Calculated properties

Within GGA-PBEsol, CuNbO3 [No. 12] ((001) in-plane biaxial strain of +2.4%) is found to have an energy relative to the unstrained cell of 4.519 meV/atom and a mean in-plane stress, positive in tension of 2.230 GPa. GaVO4 [No. 63] was studied in GGA-PBEsol, where its bulk modulus equals 104 GPa.